With DFT-r2SCAN, we obtain for TaV2Rh3Ni6 in C2/m (+4.5% biaxial strain in the (100) plane, other dimensions held) a theoretical band gap of 0.0 eV. Calculations on V5Rh6Ni in Immm (-1% uniaxial strain along [100]) with DFT-r2SCAN yield a longest distance from Ni to its first shell of neighbours of 2.729 Å and a mean transverse strain of 0.388 %. Calculations on monoclinic BaSrTl4S4 in #10 with r2SCAN+rVV10 yield a volume of 30 Å³ per atom. Calculations on cubic Zr3TiS in #221 with PBEsol+DMFT yield a largest lasting moment of a d shell in the paramagnet of 0.521 μB, a largest instantaneous moment of a d shell of 1.744 μB and a mass enhancement of the quasiparticles of 1.272. Calculations on cubic VRu2Ga in #221 with DFT-r2SCAN yield an energy relative to the Fm-3m order of 52.05 meV/atom. With DFT-r2SCAN, we obtain for orthorhombic W3MoSi8 in #65 (+2.4% biaxial strain in the (010) plane) a theoretical band gap of 0.0 eV. With DFT-PBEsol, we obtain for PbTl2MoWO8 in R3m a volume of 17 Å³ per atom. With DFT (LDA), we obtain for monoclinic ZrTi2SnSe8 in #3 (remark: doubtful: it includes the strain energy of another functional's geometry) a formation energy of -0.9 eV per atom. With DFT-r2SCAN, we obtain for orthorhombic Cd3STe2 in #44 an electron effective mass of 0.10 electron masses. With DFT-HSE06, we obtain for RbCuAg2Se2 in C2/m a density of 4.522 g/cm³, a mean distance to the nearest neighbour of 2.588 Å, a lattice constant a of 9.742 Å, a lattice constant b of 5.967 Å, a lattice constant c of 6.608 Å and a β of the conventional cell of 92.07 °. With LAK, we obtain for rhombohedral CoNi in #166 (remark: doubtful: it includes the strain energy of another functional's geometry) a formation energy of 0.1 eV per atom. With PBEsol+DMFT, we obtain for trigonal W4IrRhAl6 in #164 a largest lasting moment of a d shell in the paramagnet of 0.034 μB, a largest instantaneous moment of a d shell of 1.122 μB and a mass enhancement of the quasiparticles of 1.008. With DD-RSH-CAM, we obtain for monoclinic Li2Ga2S3Te in #5 a theoretical band gap of 4.0 eV. With SevenNet-l3i5 (machine-learned potential), we obtain for hexagonal BaTaAs2 in #194 a volume of 26 Å³ per atom. Calculations on rhombohedral In4Al3Sb7 in #160 (+3% biaxial strain in the (0001) plane) with v2-sregTM yield a theoretical smallest direct gap of 0.350 eV. Calculations on monoclinic MgHg3S2TeSe in #6 with LAK (remark: doubtful: the gap is so narrow that the bands may be crossed or inverted) yield a theoretical smallest direct gap of 0.102 eV.